With GGA-PBEsol, we obtain for diffusion of B along the fcc Cu Σ5 (310)[001] symmetric tilt GB (remark: the same calculation in r2SCAN missed its lab check) an activation enthalpy of diffusion in the [001] direction, including any defect formation enthalpy of 1.09 eV, an activation enthalpy of diffusion in the [13̄0] direction, including any defect formation enthalpy of 1.66 eV, an activation energy in the easiest direction minus the bulk value of 0.11 eV and a difference between grain-boundary and bulk activation energies plus segregation energy (lowest-barrier direction) of -1.61 eV.
Calculations on a Ti–H defect pair (Ti_{Hf}–Hᵢ) in monoclinic hafnium(IV) oxide (net spin 0 μB at charge -1 and 1 μB at charge -2, in a metastable form at charge -1) with HISS (remark: one charge is never the lowest (negative U); the pair isn't bound at some charges; this method missed its lab check) yield a (-1/-2) level relative to the valence band maximum of 4.09 eV and a (-1/-2) level's depth below the conduction band minimum of 2.48 eV.
With r²SCAN, we obtain for an O atom (bonded to 2 In and 1 Zn; 2.34 Å from the defect) at an O vacancy with one H 4.2 Å away (charge -1; as H on metal; the missing O was bonded to 2 In and 1 Zn; the metals nearest to the vacant site are In at 1.6 Å, In at 1.8 Å, Zn at 2.2 Å, Zn at 2.6 Å and In at 3.4 Å) in low-density amorphous structure of InGaZnO₄ at 5.24 grams per cubic centimetre (remark: such values missed their lab check; a learned potential made the glass; metals trap two of the electrons, and in HSE06 such forms are almost never as stable as charge +1) a C_Q(¹⁷O) of 5.96 MHz and an asymmetry ηQ of the quadrupole coupling tensor of 0.73.
With r²SCAN+rVV10, we obtain for the reaction Zr* + 4 F* + NH3(g) → ZrF3(NH2)(g) + HF(g) at the added Zr atom (originally bonded to 6 F) on β-ZrF4(100) with one added ZrF4 unit (1.54 nm² cell) (remark: this method missed its lab check on which materials etch) an overall reaction energy, normalized per atom removed of 3.30 eV.
With HSE, we obtain for Mn on the Hf site (Mn_{Hf}) in hafnium zirconate in #4 (an ordered alloy, with the pure elements as reservoirs) (remark: a hybrid suits this metal reservoir poorly; not checked against measurements) a defect formation energy E^f for a mid-gap Fermi level of 5.45 eV, a q minimizing the formation energy E_f(q) at EF = Eg/2 above the VBM of -2 e, a formation energy (charge +2, Fermi level at VBM) of 5.48 eV, a formation energy (charge +1, Fermi level at VBM) of 5.79 eV, a formation energy (charge 0, Fermi level at VBM) of 6.67 eV and a formation energy (charge -1, Fermi level at VBM) of 8.47 eV.
Calculations on the band of the C-C stretch of CH bonded to two C and Hf (mixed with the bend of CH bonded to two C and Hf; the higher in wavenumber of 2 such; 4 modes per cell) at the reacting site before the step O-Hf(C5H5)2Cl* + H2O → O-Hf(C5H5)2(OH)* + HCl (earlier: HfCp2Cl2 binds at O-H and loses Cl as HCl) on (101)-oriented alpha-cristobalite SiO₂ with 4.9 Q3 Si-OH surface sites per nm² (1.6 nm² cell) with r²SCAN+rVV10 yield an avg. bond length (stretching bonds) of 1.415 angstrom and a Cartesian force constant of the bonded pair projected onto the bond axis of 29.2 eV/Å².
Calculations on Tc on the Sn site (Tc_{Sn}) in rutile tin(IV) oxide in #136 (charge +1, spin 1, about C2h symmetry, nucleus: Sn with 6 O at 2.05 to 2.13 Å, 3.2 Å from the atom with the most spin, mean of 2 alike) with r²SCAN on HSE06 geometries (remark: the isotropic part lacks core polarization) yield an isotropic ¹¹⁹Sn hyperfine coupling constant A_iso of -392 MHz and an anisotropic ¹¹⁹Sn hyperfine coupling constant b (A∥ = a + 2b) of -7.81 MHz.
With B3LYP-D4/C-PCM, we obtain for the second transition state in the aqueous oxidation of the Si-Si bond of SiF3-SiH2BH3⁻ (a cluster model of boron-doped silicon) by H2O2 (3 further explicit waters, etchant at 1 mol/L, multistep oxidation; at this point: Si-O forms, Si-Si breaks, O-O breaks and H transfer) an interatomic distance r(Si-Si) for the bond to the departing group of 2.430 angstrom and an imaginary frequency (absolute value) of 460 cm-1.
Calculations on the band of the antisymmetric Rh-N stretch of NH2 bonded to two Rh (2 modes per cell) at the reacting site after the step N2H4 → NH2* + NH2* (N2H4 dissociates at its N-N bond) on adsorbate-free Rh(111) (1.0 nm² cell) with rev-vdW-DF2 (remark: such values missed their lab check in r2SCAN+rVV10; the product may have lower forms) yield an intensity-weighted average harmonic wavenumber of 354 cm-1.
Calculations on an O atom (bonded to 4 Zn; 3.77 Å from the defect) at interstitial H (charge -1; as a hydroxyl; nearest metals Zn at 2.4 Å, Zn at 2.4 Å, In at 2.6 Å, Zn at 2.7 Å and In at 2.9 Å) in amorphous In-Zn oxide (In:Zn = 1:5) with LAK on r²SCAN geometries (remark: such values missed their lab check; a learned potential made the glass; it may ionize in a larger cell; metals trap two of the electrons, and in HSE06 such forms are almost never as stable as charge +1) yield a C_Q(¹⁷O) of 1.16 MHz.
With HSE, we obtain for Al on the Mg site (Al_{Mg}) in MgO₂Zn in #26 (an ordered alloy) a shortest Al–O separation, defect charge +1 of 1.79 angstrom and a distance of the Al atom from the lattice site, charge +1 of 0.02 angstrom.
With B2GP-PLYP-D3(BJ)//ωB97X-D3(BJ), we obtain for the gas-phase dissociative ionization e⁻ + MoCl5(py) → MoCl5 + pyridine⁺ + 2 e⁻ (py: pyridine) (remark: not checked against measurements) an Eth (thermochemical, 0 K) of 10.37 eV.
Calculations on Mg migration by the vacancy mechanism in RuTi in Pm-3m (on Ru's site, paired with a vacancy of Ru) with RPBE on r²SCAN geometries (remark: not checked against measurements; an upper bound; activation energies built on it missed their lab check) yield an Em (3D) of 3.92 eV and a peak energy of the highest impurity–vacancy exchange step, measured from the most strongly bound impurity–vacancy pair of 3.18 eV.
Calculations on a Cd–In defect pair (Cd_{Ga}–In_{Ga}) in gallium mononitride (charge 0, spin 1/2, about Cs symmetry, nucleus: Ga with 4 N at 1.89 to 1.95 Å, 3.91 Å from the atom with the most spin, mean of 2 alike) with HSE yield a nuclear quadrupole coupling constant (NQCC) of gallium-69 of -8.84 MHz, an asymmetry of the EFG tensor of 0.63, a Voronoi spin population of the atom of -0.002 electrons, a l = 0 projected spin population in the atom's PAW sphere of -0.001 electrons, an atomic p spin population ρp (PAW sphere) of -0.003 electrons and a d-orbital spin population in the atom's PAW sphere of 0.002 electrons.
With r²SCAN on r²SCAN+rVV10 geometries, we obtain for a surface Pd atom (bonded to 9 Pd, and to 2 C of the adsorbate; 0.4 Å above the adsorbate-free surface's top heavy atom) beside reacted Mo(CO)6 (split into C5MoO5 (on Pd) and CO (on Pd)) on adsorbate-free Pd(111) (coverage 0.95 per nm²) (remark: other products may be lower) a ground-state Bader charge of Pd of 0.10 e and a net Bader charge of the core-ionized palladium atom, core-hole charge included of 0.29 e.
Calculations on the band of the C-H stretch of CH3 bonded to Si (the lower in wavenumber of 2 such; one mode per cell) at the reacting site after the step SiMe3(NMe2) → SiMe3* + NMe2* on pristine β-Si₃N₄(0001) (1.5 nm² cell) with GGA-PBEsol (remark: not checked against measurements; the product may have lower forms; rough, from few k-points) yield an infrared intensity per cell, sum of the two in-plane polarizations of 9.9 km/mol.
With r²SCAN+rVV10//rev-vdW-DF2, we obtain for the reaction MoH2Cp2* → MoHCp2* + H* on Mo(321) precovered with 10.8 H per nm² (1.67 nm² cell) (remark: the same calculation in rev-vdW-DF2 missed its lab check on clean surfaces' barriers; an adsorbate's ring lies on the surface, and has nearly left its metal) an energy barrier for the surface reaction from the adsorbed initial state of 0.05 eV.
With ωB97M-V//r²SCAN+rVV10 with a CCSD(T) cluster correction, we obtain for the reaction PH3(g) + Cl* → PH2* + HCl(g) (exchange with a surface group; the two bonds swap partners) at a surface Si atom that is rebonded to a step on chlorine-terminated Si(001)-2×1 surface with SB steps in the rebonded configuration (4.73 nm² cell) (remark: not checked against measurements; a higher saddle may lie on the way; the saddle covers only a later part of the step; the saddle covers only part of the step) a reverse barrier height with respect to the products in their adsorbed state of 0.30 eV.
Calculations on V_O–S complex near the a-SiO₂/a-InGaZnO₄ interface, model 2 (1.3 Å into the amorphous InGaZnO4 from interface 2) with HISS (remark: one site in one model; the passivant doesn't stay bonded at the defect; includes a wider rearrangement of the stack; an unsure charge correction; its depth differs with its charge; the same calculation in HSE06 missed its lab check) yield a thermodynamic transition level ε(+6/+4) relative to the valence band maximum of amorphous InGaZnO₄ of 2.25 eV.
With PW6B95-D3(BJ)//ωB97X-D3(BJ), we obtain for the protolytic elimination of HCl from RuCl₂(CO)₃ + N₂H₄ to form Ru(NH₂NH)Cl(CO)₃ in the gas phase (remark: the same calculation in ωB97M-V missed its lab check on transition metals' reaction enthalpies) a ΔH_rxn at 298 K of -41.4 kJ mol⁻¹.
Calculations on the first transition state for Al–N bond cleavage in Al(OH)₂(H₂O)-NH₂ (AlN cluster model) by HCl in water (3 further explicit waters, etchant at 1 mol/L, its parts already together, a path on which the metal first binds the new group; at this point: Al-Cl forms and H transfer) with ωB97M-V/SMD//B3LYP-D4 yield a WBI(Al–N_leaving) of 0.42, an IAO partial charge of the central Al of 1.52 e, a charge of the departing N atom in the intrinsic atomic orbital basis of -0.83 e and a Wiberg bond order of the Al–Cl bond being formed of 0.18.
With r²SCAN, we obtain for an O vacancy holding two H (charge +2) in amorphous In-Ga-Zn oxide (In:Ga:Zn = 3:2:1) (remark: not checked against measurements; a learned potential made the glass; with the core hole its sign may differ) a 1σ of the initial-state O 1s ΔBE across 8 sites (mean over non-OH O within 4 Å of the defect, vs. the same atoms without the defect) of 0.07 eV.
With r²SCAN-D4/SMD//B3LYP-D4, we obtain for HF-induced rupture of the Zn–O bond of Zn(OH)(H₂O)₂–OIn(OH)₂(H₂O) in aqueous medium (cluster representing an oxide of In, Ga, Zn or Sn, like IGZO or ITO) (3 further explicit waters, etchant at 1 mol/L, a path on which the metal first binds the new group) (remark: this method missed its lab check; the change with temperature is unreliable; the metal has fewer neighbors than in many solids, so may react far more easily than its film; the metal may hold too few waters; ωB97M-V's barriers on metals are below measured ones; forms with a further bridge, which can be much lower, were left out) a log10(k_Eyring/s⁻¹) per bond at 80 °C with 1 mol/L etchant of 7.4.
Calculations on H adatom on clean wz-ZnO(101̄0), single-adatom limit with transition-state theory on rev-vdW-DF2 with r²SCAN+rVV10's prefactor (remark: the same calculation in r2SCAN+rVV10 missed its lab check on barriers) yield a jump rate per path along the easiest diffusion direction at 25 °C of 3e-05 s⁻¹, a jump rate per path along the easiest diffusion direction at 100 °C of 0.11 s⁻¹, a jump rate per path along the easiest diffusion direction at 250 °C of 1200 s⁻¹ and a jump rate per path along the easiest diffusion direction at 400 °C of 200000 s⁻¹.
With rev-vdW-DF2, we obtain for formation of cyclo[CH(SiI)CHCHCHCH]* and I* from cyclo[CH(SiI₂)CHCHCHCH]* on the CoSi₂(110) facet with Co/Si termination (remark: not checked against measurements) a reaction energy at infinite separation of the adsorbed species of -0.12 eV.
With PBE0-D3(BJ)/SMD//B3LYP-D4, we obtain for Si-Si bond cleavage by aqueous HF in the Si(OH)₃-Si(SiH₃)(GeH₃)₂ cluster model of SiGe (3 further explicit waters, etchant at 1 mol/L, associative path) (remark: this method missed its lab check) an overall free-energy barrier ΔG‡ (25 °C, largest climb from the reactants or any earlier minimum) of 54.9 kJ mol⁻¹ and a log10(k_Eyring/s⁻¹) per bond at 25 °C with 1 mol/L etchant of 3.2.
With HSE, we obtain for a Be–S defect pair (Be_{Si}–S_{C}) in 4H-carborundum in #186 (4H polytype, charge +1, spin 1/2, on the hexagonal site of Si and the quasi-cubic site of C, about C1 symmetry, nucleus: Be with 2 C at 1.77 Å and 1 S at 2.09 Å, part of the defect, 2.08 Å from the atom with the most spin) a smallest-magnitude principal ⁹Be hyperfine value of -1.27 MHz, a principal ⁹Be hyperfine coupling of middle magnitude of 4.58 MHz and a largest-magnitude principal ⁹Be hyperfine value of 4.83 MHz.
With ωB97X-D3(BJ), we obtain for gaseous Co(NH2)(cod)⁺ (quartet, cation of: amido(1,5-cyclooctadiene)cobalt) a Co partial atomic charge (Hirshfeld) of 0.43 e, a Hirshfeld charge on the NH2 ligand of -0.06 e, a q_Hirsh(1,5-COD) of 0.63 e, a Hirshfeld atomic spin population of cobalt of 2.52, a Hirshfeld-integrated spin density on the amide (NH2) ligand of 0.38 and a Hirshfeld spin population on the 1,5-cyclooctadiene ligand of 0.11.
With G0W0@ωB97X-D3(BJ)//ωB97X-D3(BJ), we obtain for gaseous Sn(acac)2 (name: bis(acetylacetonato)tin) (remark: not checked against measurements) a binding energy of the occupied level numbered 8 from the HOMO, degenerate sets counted once of 13.4 eV, a binding energy of the occupied level numbered 9 from the HOMO, degenerate sets counted once of 13.6 eV, a binding energy of the occupied level numbered 10 from the HOMO, degenerate sets counted once of 13.9 eV, a binding energy of the occupied level numbered 11 from the HOMO, degenerate sets counted once of 14.3 eV, a binding energy of the occupied level numbered 12 from the HOMO, degenerate sets counted once of 14.5 eV and a binding energy of the occupied level numbered 13 from the HOMO, degenerate sets counted once of 14.5 eV.
Calculations on the etch step CH3Cl(g) → CH3 (on 1 As) + Cl (on 1 In) (CH3Cl breaking its C-Cl bond) on clean InAs(110) surface (1.57 nm² cell) with r²SCAN+rVV10 (remark: charges from the smooth valence density) yield a total Bader charge of the gas-derived atoms at the transition state of -0.21 e and a net charge of the gas-derived atoms from Bader analysis of the adsorbed product state of -0.81 e.
With r²SCAN, we obtain for tungsten-doped Zn₂SnO₄ (P₄₁₂₂) with W substituting on 3.12% of Zn sites (7.7×10²⁰ cm⁻³) (periodic array of neutral dopants, site beside 6 O, at the undoped r2SCAN lattice, site symmetry 2) (remark: not checked against measurements) a shift of the Fermi level relative to the conduction band edge due to spin-orbit coupling (rigid-band undoped host, same electron count) of 0.000 eV.
With LAK on r²SCAN geometries, we obtain for an O atom (bonded to 2 Ga and 1 Zn; 3.16 Å from the defect) at an O vacancy with one H 2.8 Å away (charge -1; as H on metal; the missing O was bonded to 3 Ga; the metals nearest to the vacant site are Ga at 1.5 Å, Ga at 1.6 Å, Ga at 2.3 Å, Ga at 2.9 Å and Ga at 3.1 Å) in amorphous Ga-Zn oxide (Ga:Zn = 5:1) (remark: such values missed their lab check; a learned potential made the glass; metals trap two of the electrons) a C_Q(¹⁷O) of 4.84 MHz.